cyclo[BBB](ad) → BBB(ad) isomerization at the Rh(211) surface / rev-vdW-DF2 (remark: the saddle has no imaginary mode on a rigid slab; the barrier may be too low, as DFT didn't follow the whole path) / dTS(B–B) of the breaking bond: 2.38 Å / Bader charge on the adsorbate in the transition state (net): 0.37 e / zero-point energy correction to the forward activation energy: -0.03 eV
Zn-Nb co-doped wurtzite GaN with 16.7% Zn and 8.33% Nb on the cation sites, zero stress, single Ga36Zn8Nb4N48 SQS, monodomain state / DFT-r2SCAN (remark: not checked against measurements) / piezoelectric stress coefficient e33: 0.84 C m⁻² / piezoelectric stress coefficient e31: -0.33 C m⁻² / piezoelectric stress coefficient e15: -0.22 C m⁻² / e31,f: -0.58 C m⁻²
AlH(CH3) adsorbed on Al-terminated θ-CuAl2(001) precovered with 15.7 Al per nm², 1.46 nm² cell / optB88-vdW//rev-vdW-DF2 (remark: the same calculation in rev-vdW-DF2 missed its lab check on clean surfaces) / formation energy with respect to solid Al and gas-phase CH4: 0.06 eV / ΔΔE_ads vs. clean surface (positive = weaker binding): 0.28 eV
bare (0001) surface of α-Al2O3, ordered monolayer of the amine C8H19N (R-NH2 → RNH2*, R = octyl), packing density 5.11 molecules/nm², 1 per supercell / rev-vdW-DF2 (remark: this kind of calculation missed its lab check; such changes were mostly too negative) / vacuum level shift ΔE_vac on coating, excluding band bending: -3.73 eV
solution-phase oxidation by HO2⁻ of the Si–Si linkage in Si(OH)3–SiH3 (a cluster mimicking silicon, with water as solvent), 1 further explicit water, etchant at 1 mol/L, multistep oxidation / PBE0-D3(BJ)/SMD//B3LYP-D4 (remark: this method missed its lab check; with so few waters the separated reactants lie too high, so the etchant seems too reactive) / Gibbs energy change ΔG for forming the prereaction complex from the separated reactants at 25 °C: -16.0 kJ mol⁻¹ / free energy of the Si–O bond-forming transition state TS1 relative to the isolated reactants at 25 °C: 8.6 kJ mol⁻¹ / Gibbs free energy of the intermediate (adduct) relative to the separated reactants at 25 °C: -5.3 kJ mol⁻¹ / TS2 free energy relative to the sum of the isolated reactants (Si-O forms as Si-Si and O-O break with H transfer, T = 25 °C): 6.9 kJ mol⁻¹ / ΔG of the product complex vs. separated reactants (25 °C): -535.1 kJ mol⁻¹
wurtzite aluminium nitride, (Si_Al + V_N) complex, lowest-energy configuration for each charge state / DFT-HSE06 (remark: not checked against measurements) / hydrostatic strain-induced shift in formation energy for charge state q = -1 at ΔV/V = -1.5%, with EF at the valence band maximum: -25 meV / hydrostatic strain-induced shift in formation energy for charge state q = -1 at ΔV/V = +1.5%, with EF at the valence band maximum: 13 meV / formation energy at -2% (001) biaxial strain relative to the unstrained crystal, charge state -1, Fermi level at the valence band maximum: -234 meV / formation energy at +2% (001) biaxial strain relative to the unstrained crystal, charge state -1, Fermi level at the valence band maximum: 103 meV / strain-induced shift in formation energy for the lowest-energy defect orientation, uniaxial stress along [100], -1% strain, q = -1, EF = E_VBM: -55 meV / strain-induced shift in formation energy for the lowest-energy defect orientation, uniaxial stress along [100], +1% strain, q = -1, EF = E_VBM: -19 meV
bare Si0.5Ge0.5(100), with buckled dimers (p(2×2)), reaction Ge2H6 → GeH2* + H* + GeH3* (in which further bonds part too), 1.22 nm² cell, gas at 10 Pa / transition-state theory on r2SCAN+rVV10 (remark: this method missed its lab check on sticking probabilities; a lower path may exist; one random arrangement of the alloy; other bonds change too; with estimated vibrations) / log₁₀ of the net reaction rate per surface site (s⁻¹) at 150 °C, side reactions ignored: -0.4 / log₁₀ of the net reaction rate per surface site (s⁻¹) at 250 °C, side reactions ignored: -0.4 / log₁₀ of the net reaction rate per surface site (s⁻¹) at 350 °C, side reactions ignored: -0.4 / log₁₀ of the net reaction rate per surface site (s⁻¹) at 450 °C, side reactions ignored: -0.4
gas-phase formation of SH⁺ from Sb(SH)⁺ by elimination of atomic Sb / ωB97M-V//ωB97X-D3(BJ) (remark: not checked against measurements) / dissociation energy at 0 K: 4.92 eV
gaseous BH(OMe), name: hydrido(methoxo)boron / ωB97M-V without VV10//ωB97X-D3(BJ) (remark: not checked against measurements) / mean electronic polarisability at zero frequency: 5.66 Å³
NaCl-type Al0.67Sc0.33N with La substituting 8.33% of the cations, no applied stress, one SQS realization with cell contents Al28Sc16La4N48 / DFT (LDA) (remark: not checked against measurements) / cell length a: 4.324 Å
aqueous Ga-P scission with OH⁻ as the etching species (Ga(OH)2(H2O)-PH2 cluster for GaP), no further explicit waters, etchant at 1 mol/L, hydrolysis / ωB97M-V/SMD//B3LYP-D4 (remark: this method missed its lab check; the metal has fewer neighbors than in many solids, so may react far more easily than its film; the metal may hold too few waters; with so few waters the separated reactants lie too high, so the etchant seems too reactive; ωB97M-V's barriers on metals are below measured ones) / contribution of the gas-phase electronic energy to Δ‡G at T = 25 °C: 113.2 kJ mol⁻¹ / contribution of implicit solvation to the free energy of activation at 25 °C: -14.5 kJ mol⁻¹ / zero-point correction to the Gibbs free energy barrier at 25 °C: -4.7 kJ mol⁻¹ / thermal enthalpy part of the Gibbs energy barrier at 25 °C: -0.6 kJ mol⁻¹ / entropic contribution (−TΔS‡) to the Gibbs free energy of activation at 25 °C: 1.0 kJ mol⁻¹
glassy HfO2, reaction Hf-O + NH3 → Hf-NH2 + H-O of one molecule with one Hf-O bond, arithmetic mean across 3 typical bonds / rev-vdW-DF2 on r2SCAN+rVV10 geometries (remark: the same calculation in r2SCAN+rVV10 missed its lab check on reaction energies; a learned potential made the glass; the search is unsure in glasses with a metal; at some sites the attacked bond doesn't fully break) / reaction energy ΔE referenced to the isolated molecule and the bare glass, negative if favorable: 1.68 eV